Computed values

DFT-r2SCAN run on Al1 Ge1 Y1 (130) (space group Cmcm) finished: electron work function = 3.96 eV
r2SCAN+rVV10 run on Mg1 Si2 Yb2 (110) (space group P4/mbm) finished: electron work function = 3.52 eV
r2SCAN+rVV10 run on Li1 Na1 Pt1 Sb1 (110) (space group F-43m) finished: electron work function = 3.08 eV
DFT-PBE run on Ni1 Sn2 Sr1 (110) (space group Cmcm), spin polarisation off finished: electron work function = 3.10 eV
DFT-r2SCAN run on La1 Ta5 W3 Zr1 (001) (space group P4/nmm) finished: electron work function = 2.97 eV
r2SCAN+rVV10 run on AcPd2Pb (space group Fm-3m), (110) surface finished: electron work function = 2.76 eV
r2SCAN+rVV10 run on Th7Pt3 (space group P63mc), (10-10) surface finished: electron work function = 3.03 eV
DFT-r2SCAN run on Cu1 Sn3 Zr5 (11-20) (space group P6_3/mcm) finished: electron work function = 4.20 eV
DFT-PBE run on Os3 Pa1 (111) (space group Pm-3m) finished: electron work function = 4.10 eV
r2SCAN+rVV10 run on Li1 Ru1 Y2 (111) (space group Fm-3m) finished: electron work function = 2.76 eV
DFT-r2SCAN run on Ac1 Al1 Si1 (112) (space group C2/m) finished: electron work function = 3.62 eV
DFT-PBE run on Al1 Cs1 Sc5 Te2 (001) (space group P4/mmm) finished: electron work function = 1.19 eV
DFT-r2SCAN run on Lu2Hf (space group C2/m), (40-1) surface finished: electron work function = 3.38 eV
DFT-r2SCAN run on BaCuC (space group C2/m), (11-2) surface finished: electron work function = 2.34 eV
DFT-PBE run on Ba2 Ir1 (331) (space group Fm-3m) finished: electron work function = 2.25 eV
DFT-r2SCAN run on La2Ru2Al (space group Immm), (013) surface finished: electron work function = 3.02 eV